Simulation summary

| Formula | Symmetry | Theory | Result | measured |
|---|---|---|---|---|
| cobalt palladium arsenide (CoPdAs) | No. 129 | r2SCAN | bare plasma frequency ω<sub>pl</sub> 2.80 eV; RMS Fermi velocity 4.77 ×10⁵ m/s; ρ<sub>0λ</sub> product 31.4 ×10⁻¹⁶ Ω m²; minimum plasma frequency 2.37 eV; max. plasma freq. 2.99 eV; ρ<sub>0λ</sub> along the best axis 27.4 ×10⁻¹⁶ Ω m² | - |
| barium silver aluminum fluoride (BaAgAlF<sub>6</sub>) | No. 149 | r2SCAN | minimum Al–F interatomic distance 1.82 Å; minimum Ag–F interatomic distance 2.41 Å; minimum Ba–F interatomic distance 2.62 Å | - |
| Rh-Pd-Pt compound RhPdPt<sub>6</sub> | No. 123 | r2SCAN | Curie temperature 424 K; mean-field ordering temperature 561 K; asymptotic Curie temperature 489 K; spin wave (SW) bandwidth W<sub>SW</sub> 861 meV | - |
| SrNpO2(SeO3)2 | P-1 | r²SCAN shifted to the HSE06 gap | refractive index in the long-wavelength limit 1.83; high-frequency dielectric constant 3.36; optical constant n at 589 nm 1.87; Δn(λ → ∞) 0.074; birefringence value (Δn) at λ = 589 nm 0.091; Abbe value 27 | - |
| Rh-In-Bi compound RhInBi | No. 216 | r2SCAN | bare plasma frequency ω<sub>pl</sub> 5.63 eV; RMS Fermi velocity 8.20 ×10⁵ m/s; ρ<sub>0λ</sub> product 13.1 ×10⁻¹⁶ Ω m² | - |
| Zr12RhIn3 | P4/mmm | r2SCAN | interband ε<sub>2</sub> at 0.5 eV 103; interband ε<sub>2</sub> at 0.75 eV 69; interband ε<sub>2</sub> at 1 eV 52; interband ε<sub>2</sub> at 1.25 eV 37; interband ε<sub>2</sub> at 1.5 eV 31; interband ε<sub>2</sub> at 2 eV 23 | - |
| LaRhAg | Pmma | r2SCAN | dip position in the reflection spectrum 410 nm; dip reflectance 46 % | - |
| Pr2Mn2O3Se2 | I4/mmm | r2SCAN | B/G 1.90; longitudinal sound velocity 4.82 km s⁻¹; speed of sound (transverse waves) 2.68 km s⁻¹; mean sound velocity v<sub>m</sub> 2.98 km s⁻¹; Debye temperature θ<sub>D</sub> 340 K; lower limit of lattice thermal conductivity 0.83 W/(m·K) | - |
| Li3(TeO3)(OH) | P21/m | r²SCAN+rVV10 | second-order elastic constant C<sub>11</sub> 97.8 GPa; second-order elastic constant C<sub>12</sub> 39.6 GPa; second-order elastic constant C<sub>13</sub> 9.6 GPa; second-order elastic constant C<sub>22</sub> 94.6 GPa; second-order elastic constant C<sub>23</sub> 16.6 GPa; second-order elastic constant C<sub>33</sub> 38.8 GPa | - |
| Y6Pt13Al4 | Im-3m | r2SCAN | dip position in the reflection spectrum 470 nm; dip reflectance 40 % | - |
| AlGeS | R-3m | r²SCAN+rVV10 | mean Al Bader volume 7.0 Å^3; mean Ge Bader volume 24.8 Å^3; mean S Bader volume 34.6 Å^3 | - |
| GeSi | No. 187 | HSE06 | computed direct gap E<sub>g</sub>^dir 1.12 eV; computed E<sub>g</sub> (with SOC) 0.84 eV | Si0.5Ge0.5 (alloy, amorphous): optical gap = 1.45 eV (film, hydrogenated a-Si,Ge:H, about 50 at.% Ge, glow discharge, Tauc plot) |